Calculated properties

| Crystal | Symmetry | System | Functional | E_vac − EF [eV] |
|---|---|---|---|---|
| (21-31) Hf12N13 surface | R-3 | - | DFT-PBEsol | 2.7 |
| VPt8 | I4/mmm | (211) surface | DFT (r2SCAN) | 5.1 |
| Sc2Si3 | Cmcm | (131) surface | DFT (r2SCAN) | 4.2 |
| (310) TiAu12 surface | Im-3 | - | DFT (r2SCAN) | 5.1 |
| (001) Nb2Re surface | I4/mmm | - | DFT (r2SCAN) | 4.0 |
| (10-1) La6AgBi5 surface | C2/m | - | DFT (r2SCAN) | 3.3 |
| Mn2CoAs3 | P-3m1 | (10-10) surface | DFT (r2SCAN) | 5.0 |
| ScNi2 | Fd-3m | (211) surface, no spin | DFT (r2SCAN) | 3.9 |
| (20-25) Zr2Fe3Ni surface | R-3m | - | DFT (r2SCAN) | 3.8 |
| (100) W2Co surface | P42/mnm | - | DFT (r2SCAN) | 4.7 |
| (113) HfTa3Si2 surface | Cmmm | - | DFT (r2SCAN) | 4.3 |
| Y5Rh4Ge10 | P4/mbm | (110) surface | DFT (r2SCAN) | 3.5 |
| CeCoGa | C2/m | (100) surface, no spin | DFT-PBEsol | 3.4 |
| CaCu2Si2 | I4/mmm | (103) surface | DFT (r2SCAN) | 3.9 |
| (111) ordered Ta0.5Nb0.5 surface | P42/mmc | - | DFT (r2SCAN) | 3.8 |
| (10-14) Pd2GaSn3 surface | R-3m | - | DFT (r2SCAN) | 4.3 |